Computed values

crystal & method & remark & ΔrH(298 K) [kJ/mol] \\
\hline
gas-phase insertion pathway from GeCl4 + GeH2 to GeH2ClGeCl3 & r2SCAN-D4//ωB97X-D3(BJ) & - & -215.3 \\
the gas-phase ligand exchange Ta(CH3O)5 + Al(CH3)3 → Ta(CH3O)4(CH3) + Al(CH3O)(CH3)2 & r2SCAN-D4//ωB97X-D3(BJ) & not checked against measurements & 0.5 \\
bimolecular gas-phase exchange SiH2I2 + Ga(CH3)3 → SiHI2CH3 + GaH(CH3)2 & r2SCAN-D4//ωB97X-D3(BJ) & not checked against measurements & -24.3 \\
vapor-phase ligand-exchange reaction of Sb(N(CH3)2)3 with SiH2Cl2 to Sb(N(CH3)2)2Cl + SiH2ClN(CH3)2 & PW6B95-D3(BJ)//ωB97X-D3(BJ) & not checked against measurements & -64.3 \\